First-principles data

HSE06 on r2SCAN geometries gives an O atom (bonded to 4 Zn; 3.53 Å from the defect) at an O vacancy (charge 0; the missing O was bonded to 4 Zn; nearest metals Zn at 1.7 Å, Zn at 1.7 Å, Zn at 1.8 Å, Zn at 2.4 Å and Zn at 3.2 Å) in amorphous indium-zinc oxide (1:5 In:Zn) (remark: such values missed their lab check; a learned potential made the glass) a ¹⁷O QCC (C_Q) of -3.32 MHz.
r2SCAN with semicore states gives an O atom (bonded to 4 Zn at 1.87 to 2.12 Å) in amorphous gallium-zinc oxide (1:5 Ga:Zn) (defect-free, quenched sample 6) (remark: such values missed their lab check; a learned potential made the glass) a ¹⁷O QCC (C_Q) of 2.51 MHz.
LAK on r2SCAN geometries predicts that an O atom (bonded to 3 Ga; 2.34 Å from the defect) at an O vacancy with one H 3.2 Å away (charge -1; as H on metal; the missing O was bonded to 1 In and 2 Ga; the metals nearest to the vacant site are In at 1.7 Å, Ga at 1.7 Å, Ga at 2.2 Å, Ga at 2.6 Å and Ga at 3.5 Å) in amorphous indium-gallium oxide (1:1 In:Ga) (remark: such values missed their lab check; a learned potential made the glass; metals trap two of the electrons, and in HSE06 such forms are almost never as stable as charge +1; includes a lasting rearrangement of the glass) has a ¹⁷O QCC (C_Q) of 5.56 MHz.
r2SCAN meta-GGA gives an O atom (bonded to 1 In and 2 Ga; 2.52 Å from the defect) (the higher in coupling of 2 such) at an O vacancy holding one H (charge -1; as H on metal; the missing O was bonded to 1 In and 2 Ga; nearest metals Ga at 1.8 Å, Ga at 2.0 Å, In at 2.5 Å, Zn at 3.3 Å and Ga at 3.4 Å) in amorphous In-Ga-Zn oxide (In:Ga:Zn = 1:4:1) (remark: such values missed their lab check; a learned potential made the glass; it may ionize in a larger cell; metals trap two of the electrons, and in HSE06 such forms are almost never as stable as charge +1) a ¹⁷O QCC (C_Q) of 4.93 MHz and an EFG tensor asymmetry of 0.30.
LAK on r2SCAN geometries gives an O atom (of a hydroxyl; neighbours Zn at 1.94 Å (which has 4 O), Zn at 2.14 Å (5 O), In at 2.45 Å (4 O); H at 0.977 Å; 0.98 Å from the defect) at interstitial H (charge -1; as a hydroxyl; nearest metals Zn at 2.4 Å, Zn at 2.9 Å, In at 2.9 Å, Zn at 2.9 Å and In at 3.0 Å) in amorphous indium-zinc oxide (1:3 In:Zn) (remark: such values missed their lab check; a learned potential made the glass; it may ionize in a larger cell; metals trap two of the electrons, and in HSE06 such forms are almost never as stable as charge +1; includes a lasting rearrangement of the glass) a ¹⁷O QCC (C_Q) of -6.04 MHz and an EFG tensor asymmetry of 0.29.
r2SCAN meta-GGA predicts that an O atom (bonded to 4 Zn; 2.86 Å from the defect) at an O vacancy with one H 4.0 Å away (charge -1; as H on metal; the missing O was bonded to 1 In, 1 Ga and 1 Zn; the metals nearest to the vacant site are Ga at 1.4 Å, In at 1.7 Å, Zn at 2.2 Å, Zn at 3.3 Å and In at 3.5 Å) in am-InGaZnO₄ (remark: such values missed their lab check; a learned potential made the glass; metals trap two of the electrons, and in HSE06 such forms are almost never as stable as charge +1) has a ¹⁷O QCC (C_Q) of 2.40 MHz and an EFG tensor asymmetry of 0.35.
r2SCAN meta-GGA gives an O atom (bonded to 2 In and 1 Ga; 3.23 Å from the defect) at interstitial H (charge +1; as a hydroxyl; nearest metals In at 2.5 Å, Zn at 2.5 Å, Zn at 2.8 Å, In at 2.9 Å and In at 3.0 Å) in amorphous multicomponent oxide with In, Ga and Zn cations in a mole ratio of 3:2:1 (remark: such values missed their lab check; a learned potential made the glass) a ¹⁷O QCC (C_Q) of 4.64 MHz and an EFG tensor asymmetry of 0.40.
HSE06 on r2SCAN geometries gives an O atom (bonded to 3 Ga; 2.97 Å from the defect) at an O vacancy with one H 2.8 Å away (charge -1; as H on metal; the missing O was bonded to 3 Ga; the metals nearest to the vacant site are Ga at 1.5 Å, Ga at 1.7 Å, Ga at 2.2 Å, Ga at 3.2 Å and Ga at 3.3 Å) in amorphous In-Ga oxide (In:Ga = 1:5) (remark: such values missed their lab check; a learned potential made the glass; metals trap two of the electrons, and in HSE06 such forms are almost never as stable as charge +1) a ¹⁷O QCC (C_Q) of 4.87 MHz.
HSE06 on r2SCAN geometries gives an O atom (bonded to 1 In and 2 Ga; 2.74 Å from the defect) at an O vacancy holding one H (charge -1; as H on metal; the missing O was bonded to 1 In, 1 Ga and 1 Zn; nearest metals Ga at 1.8 Å, Zn at 2.1 Å, In at 2.6 Å, Zn at 3.0 Å and Ga at 3.2 Å) in amorphous In-Ga-Zn oxide (In:Ga:Zn = 1:2:1) (remark: such values missed their lab check; a learned potential made the glass; it may ionize in a larger cell; metals trap two of the electrons, and in HSE06 such forms are almost never as stable as charge +1) a ¹⁷O QCC (C_Q) of 6.35 MHz.
r2SCAN meta-GGA predicts that an O atom (bonded to 1 Ga and 3 Zn; 3.25 Å from the defect) at an O vacancy (charge 0; the missing O was bonded to 2 Ga and 2 Zn; nearest metals Ga at 1.5 Å, Zn at 1.6 Å, Zn at 2.3 Å, Ga at 2.7 Å and Ga at 3.5 Å) in amorphous In-Ga-Zn oxide (In:Ga:Zn = 1:3:6) (remark: such values missed their lab check; a learned potential made the glass) has a ¹⁷O QCC (C_Q) of 4.02 MHz and an EFG tensor asymmetry of 0.69.
LAK on r2SCAN geometries predicts that an O atom (bonded to 2 In and 2 Zn; 2.65 Å from the defect) at an O vacancy (charge 0; the missing O was bonded to 3 In and 1 Zn; nearest metals In at 1.2 Å, In at 2.2 Å, In at 2.4 Å, Zn at 2.6 Å and In at 3.6 Å) in amorphous indium-zinc oxide (2:1 In:Zn) (remark: such values missed their lab check; a learned potential made the glass; it may ionize in a larger cell) has a ¹⁷O QCC (C_Q) of 2.42 MHz.
LAK on r2SCAN geometries predicts that an O atom (bonded to 3 In; 3.74 Å from the defect) at interstitial H (charge +1; as a hydroxyl; nearest metals Zn at 2.4 Å, In at 2.7 Å, In at 2.8 Å, In at 3.0 Å and In at 3.5 Å) in amorphous indium-zinc oxide (5:1 In:Zn) (remark: such values missed their lab check; a learned potential made the glass) has a ¹⁷O QCC (C_Q) of 4.98 MHz.